Simulation summary

We ran optB88-vdW on Sb8Si3Zr3 (space group P-6, No. 174) and found that its average DOS within approximately ±0.4 eV of the Fermi level is 0.615 states/eV per atom. We ran PBE+D3(BJ) on TiMo2ReS8 (space group Pmm2) (-1% biaxial strain in the (010) plane) and found that its average DOS within approximately ±0.4 eV of the Fermi level is 0.446 states/eV per atom, its strain energy is 2.581 meV atom⁻¹ and its average in-plane stress (tensile positive) is -2.265 GPa. When Al7NiPt2Ru4 (space group P4mm, No. 99) (-2.4% strain applied along the [110] axis) is calculated with DFT (LDA), the average DOS within approximately ±0.4 eV of the Fermi level is 0.452 states/eV per atom. When Mo2N3Zr (space group P6_322, No. 182) is calculated with RPBE, the average DOS within approximately ±0.4 eV of the Fermi level is 0.405 states/eV per atom. When B3InN4 (space group C2/m, No. 12) is calculated with TPSS, the average DOS within approximately ±0.4 eV of the Fermi level is 0.114 states/eV per atom. When C7Si5 (space group Cm, No. 8) (ε_biax = +0.5% in the (010) plane) is calculated with DFT (PBEsol), the average DOS within approximately ±0.4 eV of the Fermi level is 0.099 states/eV per atom, the strain energy is 0.716 meV atom⁻¹ and the average in-plane stress (tensile positive) is 2.086 GPa. When AlAsIn2N2 (space group Pm, No. 6) is calculated with DFT (PBE), the average DOS within approximately ±0.4 eV of the Fermi level is 0.113 states/eV per atom. We ran PBE+SOC on Sn (tin) (space group Imma, No. 74) and found that its average DOS within approximately ±0.4 eV of the Fermi level is 0.510 states/eV per atom. When CoNi2Al3 (space group P4/mmm) (+2% biaxial strain in the (001) plane) is calculated with DFT (PBEsol), the average DOS within approximately ±0.4 eV of the Fermi level is 0.487 states/eV per atom, the DOS spin polarization near EF is 5.55 %, the largest single-site spin moment (m_max) is 0.415 μ_B, the strain energy is 6.439 meV atom⁻¹ and the average in-plane stress (tensile positive) is 4.488 GPa. When MgCu7S6Se2 (space group P3m1) is calculated with r2SCAN+D4, the average DOS within approximately ±0.4 eV of the Fermi level is 0.724 states/eV per atom. We ran DFT (PBEsol) on C2NbTa (space group P-6, No. 174) (at the lattice parameters of TaNbN2) and found that its average DOS within approximately ±0.4 eV of the Fermi level is 0.572 states/eV per atom. When FeMnNi2 (space group P4/mmm, No. 123) is calculated with DFT (PBEsol), the average DOS within approximately ±0.4 eV of the Fermi level is 0.972 states/eV per atom and the largest single-site spin moment (m_max) is 2.741 μ_B.